Computed values

With HSE03, we obtain for the (11-20) TiV2C2 surface (space group R-3m) (d_slab = 8.8 Å) a workfunction of 3.4 eV.
With r2SCAN+SOC, we obtain for the (11-20) Ba6IrPt surface (space group R-3) (d_slab = 7.6 Å) (remark: doubtful: it includes the strain energy of another functional's geometry) a surface formation energy of 0.5 J/m².
With DFT (r2SCAN), we obtain for Ni4Au2Cu2Ag (space group Cm) a crystallographic density D_x of 12.25 g/cm3, an average nearest-neighbor distance of 2.580 Å, a lattice parameter along the a axis of 8.344 Å, a lattice parameter b of 3.698 Å, a lattice parameter c of 7.962 Å and a lattice parameter β (conventional cell) of 107.6 degrees.
With DFT (PBEsol), we obtain for Nb substituting for Te in Ag2TeSe4 (space group Pbam) (1 in 4) an electronic density of states near the Fermi level (within about 0.4 eV) of 0.456 states/eV per atom.
With hybrid DFT (HSE06), we obtain for V_Ag⁰ in MgAgF4 (space group P21/c) (24-atom supercell, elemental reference states) (remark: doubtful: it includes the strain energy of another functional's geometry) an E_f of 2.5 eV.
Calculations on the (10-10) surface of Ni3Cu5In4 (space group P-3m1) (7.4 Å film) with r2SCAN+rVV10 yield an electronic density of states near the Fermi level (within about 0.2 eV) of 0.535 states/eV per atom.
Calculations on Se_P (next to 2 Al and 2 B) in GaAl3B2P6 (space group C2) (1 out of 18) with PET-OMat-S (machine-learned potential) yield a substitution energy E_sub of 0.4 eV.
With SevenNet-l3i5 (machine-learned potential), we obtain for Mn_Ti in ZrTi2V3C6 (space group C2/m) (1 out of 4) a substitution energy E_sub of 2.7 eV.